{"compound": "HfPd6Cd", "space_group": "P4/mmm", "system": "lattice fixed to that of HfPd6In", "method": "PET-OMat-S (machine-learned potential)", "lowest optical phonon frequency at Γ (imaginary shown as negative) [cm-1]": 88.40}
{"compound": "Li3Tl", "space_group": "Fm-3m", "system": "ε_biax = +1% in the (111) plane, all other strains zero", "method": "HISS", "lowest optical phonon frequency at Γ (imaginary shown as negative) [cm-1]": 177.3}
{"compound": "NaTbO2", "space_group": "I4_1/amd", "system": "ε_biax = +1% in the (001) plane, all other strains zero", "method": "GGA-PBEsol", "lowest optical phonon frequency at Γ (imaginary shown as negative) [cm-1]": 81.51}
{"compound": "MoBiAs", "space_group": "Cmc2_1", "method": "r2SCAN meta-GGA", "lowest optical phonon frequency at Γ (imaginary shown as negative) [cm-1]": 59.40}
{"compound": "B19 TiAu", "space_group": "Pmma", "system": "+1% biaxial strain parallel to (001)", "method": "GGA-PBEsol", "lowest optical phonon frequency at Γ (imaginary shown as negative) [cm-1]": 74.42}
{"compound": "Al4BAs5", "space_group": "R3m", "method": "r2SCAN meta-GGA", "lowest optical phonon frequency at Γ (imaginary shown as negative) [cm-1]": 55.02}
{"compound": "CuAl2-type In2Cu", "space_group": "I4/mcm", "method": "r2SCAN meta-GGA", "lowest optical phonon frequency at Γ (imaginary shown as negative) [cm-1]": 69.51}
{"compound": "ordered In0.4Al0.6As0.6P0.4", "space_group": "R3m", "system": "+1% biaxial strain parallel to (0001)", "method": "r2SCAN+D4", "lowest optical phonon frequency at Γ (imaginary shown as negative) [cm-1]": 43.42, "average high-frequency dielectric constant": 8.829, "n∞ (orientational average)": 2.971}